DFT results

compound, space group, case, method, result
Ga₂AlAs₂Sb, No. 156, "(112̄0) surface plane, 6.3 Å film", PBE, nearest-neighbor distance averaged over all atoms 2.518 Å; extent of the slab's atomic coordinates along the surface normal 4.990 Å; min. internuclear distance 2.470 Å
ScAlO₃, No. 155, -, MACE-MPA-0 (machine-learned potential), ΔEf -3.35 eV per atom